tetragonal MgRu<sub>2</sub>Sn<sub>2</sub>(100) surface (space group No. 127), 11.2 Å thick film / MACE-MPA-0 (machine-learned potential) / specific surface energy 1.37 J/m2